r2SCAN on HSE06 geometries run on monoclinic HfO2, C–Zr defect pair (C_O–Zr_Hf), charge -1, spin 1/2, on the O site with 4 Hf at a mean 2.20 Å, about C1 symmetry, nucleus: Hf with 6 O at 2.08 to 2.24 Å and 1 C at 2.21 Å, 2.21 Å from the atom with the most spin (remark: this charge is never the stable one) finished: spin density integrated over the atom's Voronoi cell = -0.004 electrons
r2SCAN on HSE06 geometries run on 4H-SiC, defect pair of vanadium incorporated on the Si sublattice and a C vacancy defect, 4H polytype, charge 0, spin 1/2, on the hexagonal site of C and the hexagonal site of Si, about Cs symmetry, nucleus: C with 3 Si at 1.86 to 1.89 Å and 1 V at 2.05 Å, 2.05 Å from the atom with the most spin, mean of 2 alike finished: spin density integrated over the atom's Voronoi cell = -0.012 electrons